Simulation summary

crystal	space group	case	functional	remark	result
Si7C	P-43m	neutral antisite Si on the C sublattice, in the silicon-rich limit, using a cell of 32 atoms	optB88-vdW	doubtful: it includes the strain energy of another functional's geometry	formation energy -0.21 eV
AlBN2	-	slab model of the (11-20) surface, around 8 Å thick, {110} surface in the parent cubic setting, substitutional Sc on the outermost Al sites	PBEsol0	-	electron affinity 0.75 eV
CaMgCl4	C2/m	-	r2SCAN+rVV10	-	volume 24.8 Å³/atom
1T-titanium(IV) selenide	P-3m1	-	optB86b-vdW	doubtful: it includes the strain energy of another functional's geometry	formation energy -1.15 eV/atom